Task: estimate the PBEsol ΔSCF on r²SCAN+rVV10 geometries result for an I atom (in GeI2; bonded to Ge; one of 2 alike) of the adsorbed product of the step O-H* + O-GeI3* → (O)2GeI2* + HI (earlier: GeI4 binds at O-H and loses I as HI) on amorphous SiO2 with 4.1 OH per nm² (coverage 0.69 per nm²) (remark: not checked against measurements; one small patch, and a learned potential made the glass; the surface is metastable, as it has a lower form; the product may have lower forms).
Answer: core-level I 3d5/2 binding-energy shift (relative to I bonded to Ge in gaseous GeI4) 0.06 eV

Q: What does RPBE ΔSCF on r²SCAN+rVV10 geometries give for an I atom (bonded to Si, and to Ni of the surface) of intact adsorbed SiI4 on pristine (010) facet of Pnma NiSi (smallest lattice constant b) (θ = 0.89 nm⁻²) (remark: not checked against measurements; the thin slab distorts; the surface is metastable, as it has a lower form; partly dissociated, with a bond stretched by over 18%; at best metastable, as a reacted form is lower)?
A: The core-level I 3d5/2 binding-energy shift (relative to I bonded to Si in gaseous SiI4, after adding the adsorbate-free surface's work function) is -2.24 eV.

Task: estimate the PBEsol ΔSCF on r²SCAN+rVV10 geometries result for an I atom (bonded to Ge of the surface) of reacted HI (split into I (on Ge) and H (on Ge)) on clean Ge(100)-p(2×2) surface with asymmetric dimers (θ = 0.78 nm⁻²) (remark: not checked against measurements; other products may be lower).
Answer: core-level I 3d5/2 binding-energy shift (relative to I bonded to H in gaseous HI) -3.59 eV